First-principles data

crystal, space group, case, theory, remark, result
LaCuIn2, -, "(001) film, roughly 11 angstroms thick, using the ordered phase's crystallographic axes, outermost indium atoms replaced by aluminum", v2-sregTM, -, work function Φ 4.02 eV
La3Rh9B2Ge, P-3m1, "C-on-B substitution (CB), 16.7% C-doped", SOGGA, -, electronic density of states near the Fermi level (within about 0.4 eV) 0.525 states/eV per atom
NbMnRuIr, F-43m, "(110) slab, 4.4 Å thick layer", HSE, -, computed Eg 0.00 eV
half-Heusler TiPtGe, -, "vanadium-on-Ge substitution, 25% V-doped", HSE, doubtful, net spin magnetization integrated over the cell 2.999 μB
CdMg5O6, Cm, -, GGA-PBEsol, doubtful, directional harmonic mean hole mass ⟨1/mh*⟩⁻¹ 2.414 m_e
NbIr4Al5, P4/mmm, -, HSE, -, electronic density of states near the Fermi level (within about 0.2 eV) 0.169 states/eV per atom
ZrSHBr, -, "neutral vacancy on the Zr sublattice (VZr) in a sheet, simulation box of 48 atoms", r²SCAN, doubtful, electron affinity (EA) 4.92 eV
TiNbRu2, P4/mmm, "(110) slab, 10.8 Å thick layer", HSE, -, work function Φ 4.57 eV
CoNiGe, Pmc21, "neutral vacancy on the Ni sublattice (VNi) (next to 4 Co, 5 Ge and 4 Ni), 24-atom cell, μi = μi(pure element)", SevenNet-l3i5 (machine-learned potential), -, formation energy 0.74 eV
Mg2Sc6N, Fm-3m, "(111) slab, 10.4 Å thick layer", HISS, -, work function Φ 4.10 eV
Fe9AlGa2, Immm, -, GGA-PBEsol, -, ρ_calc 8.147 g/cm³; nearest-neighbor distance averaged over all atoms 2.449 Å; lattice parameter a 4.005 Å; unit cell dimension b 5.665 Å; unit-cell edge length c 12.02 Å; mean interatomic distance between gallium and its 8 nearest neighbouring atoms 2.452 Å
TaNbRu4Co2, P4/mmm, "neutral Ru vacancy, 32-atom cell", r²SCAN, -, electronic density of states near the Fermi level (within about 0.4 eV) 1.070 states/eV per atom